MgCd4Zn2Te7 (space group Imm2), +1% uniaxial deformation along [100] by PBEsol => hole effective mass m_h* harmonically averaged over directions 0.198 m0, strain energy E_s 0.388 meV/atom, axial stress under uniaxial loading (tensile positive) 0.437 GPa
SeO3 (space group Cmcm), under 1 GPa by OFR2 (remark: doubtful) => hole effective mass m_h* harmonically averaged over directions 3.269 m0
ordered Cu2Cd0.5Hg0.5Cl4 (space group Amm2) by GFN1-xTB (tight binding) (remark: doubtful) => hole effective mass m_h* harmonically averaged over directions 4.691 m0
CaPb3Ge2O8 (space group C2), -1% uniaxial deformation along [010] by r2SCAN (remark: doubtful) => hole effective mass m_h* harmonically averaged over directions 1.927 m0
AgTaO3 (space group C2/m), under 3 GPa by r2SCAN (remark: doubtful) => hole effective mass m_h* harmonically averaged over directions 1.349 m0
CdSbO2F (space group P21/m), -1% uniaxial strain along [010] by r²SCAN+D3(BJ) => hole effective mass m_h* harmonically averaged over directions 0.841 m0, strain energy E_s 0.484 meV/atom, axial stress under uniaxial loading (tensile positive) -1.059 GPa
GaSe2 (space group P1), +2.4% uniaxial deformation along [100] by PBEsol => hole effective mass m_h* harmonically averaged over directions 1.633 m0, strain energy E_s 2.779 meV/atom, axial stress under uniaxial loading (tensile positive) 1.653 GPa
Tl3SbBr6 (space group Fm-3m) by r2SCAN => hole effective mass m_h* harmonically averaged over directions 0.102 m0
GdLaO3 (space group P63/mmc) by r2SCAN => hole effective mass m_h* harmonically averaged over directions 1.825 m0, largest atomic spin magnetic moment 6.748 Bohr magnetons
ordered Cd0.5Zn0.5PbO2 (space group Imm2), under 7.5 GPa by LDA (remark: doubtful) => hole effective mass m_h* harmonically averaged over directions 0.548 m0
C22F14 (space group P21/c), under biaxial strain of -3% in the (010) plane by r²SCAN+D3(BJ) => hole effective mass m_h* harmonically averaged over directions 2.727 m0
CB4Cl6O (space group R3m), under 1.5 GPa by rVV10 (remark: doubtful) => hole effective mass m_h* harmonically averaged over directions 5.349 m0
Ba2CN2H2 (space group P-3m1) by r2SCAN (remark: doubtful: two programs disagree under PBEsol) => hole effective mass m_h* harmonically averaged over directions 1.421 m0
KCdGeO3F (space group P-6m2) by PBEsol (remark: doubtful) => hole effective mass m_h* harmonically averaged over directions 3.220 m0
KTaO3 (space group Pm-3m) by LDA (remark: doubtful) => hole effective mass m_h* harmonically averaged over directions 1.413 m0
ScGeIO6 (space group P312) by mBJ (remark: doubtful: the cell's symmetry or starting geometry may have kept it from a lower structure) => hole effective mass m_h* harmonically averaged over directions 0.660 m0, median energy of optical excitations 8.111 eV
Gd2CN2O2 (space group P-3m1), under biaxial strain of +0.75% in the (0001) plane by PBEsol+SOC => hole effective mass m_h* harmonically averaged over directions 2.832 m0, largest atomic spin magnetic moment 6.738 Bohr magnetons, maximum absolute site-resolved orbital moment m_orb 0.015 Bohr magnetons
C3H6N8 (space group P-1) by HSE06+D3(BJ) (remark: doubtful) => hole effective mass m_h* harmonically averaged over directions 2.637 m0
LaGaN2 (space group P3121), -3.6% uniaxial strain along [0001], other dimensions held by mBJ (remark: doubtful) => hole effective mass m_h* harmonically averaged over directions 1.587 m0
BaSbAsO6 (space group P-31m) by mBJ (remark: doubtful) => hole effective mass m_h* harmonically averaged over directions 3.372 m0
NbOBrI2 (space group C2/m), under biaxial strain of -0.5% in the (010) plane by r²SCAN+D3(BJ) => hole effective mass m_h* harmonically averaged over directions 1.092 m0, strain energy E_s 0.265 meV/atom, mean in-plane normal stress in the tension-positive convention -0.190 GPa
C5H5ClISb (space group P21/m) by r²SCAN+D3(BJ)-ATM => hole effective mass m_h* harmonically averaged over directions 1.001 m0
Sr2CuGaO3S (space group P4/nmm) by PBEsol => hole effective mass m_h* harmonically averaged over directions 0.848 m0
Ba3GeS4 (space group P4/mmm), at the lattice parameters of Ba3SnS4 by BEEF-vdW => hole effective mass m_h* harmonically averaged over directions 0.460 m0